DFT results

Formula  Case  Functional  Remark  Result
pair of neutral Ne and Sr atoms in vacuum  lowest-energy state found, separate α and β spatial orbitals  scalar-relativistic Hartree-Fock  unlike r2SCAN's  net number of unpaired electrons at 0.9 Å 2
low-density amorphous InGaZnO4 (5.24 g/cm³)  O atom (neighbours Ga at 1.88 Å (which has 4 O), Ga at 1.92 Å (5 O), In at 2.11 Å (4 O); 3.41 Å from the defect) at an O vacancy (charge 0; the missing O was bonded to 2 In and 2 Zn; nearest metals In at 1.8 Å, In at 2.2 Å, Zn at 2.5 Å and Zn at 2.6 Å)  r2SCAN  not checked against measurements; a learned potential made the glass; with the core hole its sign may differ  initial-state ΔBE(O 1s) vs. the O mean in the defect-free film 0.02 eV; initial-state O 1s core-level binding energy shift relative to the same atom in the defect-free structure -1.10 eV
low quartz (SiO2)  gold in an interstitial position, ground-state configuration in each charge state  r2SCAN  the supercell may bias an open shell's anisotropy; not checked against measurements  lowest of the three principal elastic dipole components, charge +2, Fermi level pinned to the VBM (positive = lattice dilation) -0.3 eV; intermediate principal value of the elastic dipole tensor (positive = expansive) for charge state +2, Fermi level at the VBM 1.5 eV; largest principal value of the elastic dipole tensor in charge state +2 with the Fermi level at the VBM (positive for lattice expansion) 6.1 eV
cubic GaSb  zinc-for-gallium substitution, charge -1, defect conc. 1E20 cm-3, w/o free-carrier scattering  PBEsol (partly with r2SCAN force constants) + T-matrix and Boltzmann transport  the same calculation in r2SCAN missed its lab check on dopants that give free carriers; the defect's scattering is probably a little low; the host's gap nearly or wholly closes in this functional  mode-averaged phonon-defect scattering rate at ν = 0.5 THz 0.011 ns⁻¹; mode-averaged phonon-defect scattering rate at ν = 1 THz 0.34 ns⁻¹; mode-averaged phonon-defect scattering rate at ν = 1.5 THz 5.1 ns⁻¹; mode-averaged phonon-defect scattering rate at ν = 2 THz 5.4 ns⁻¹; mode-averaged phonon-defect scattering rate at ν = 3 THz 0.51 ns⁻¹